Calculated properties

According to CCSD(T)//ωB97X-D3(BJ), dissociative electron ionisation of an isolated GeFI2 molecule giving neutral GeFI, I⁺ and 2 outgoing electrons (remark: not checked against measurements) has a thermochemical threshold energy at 0 K of 11.03 eV.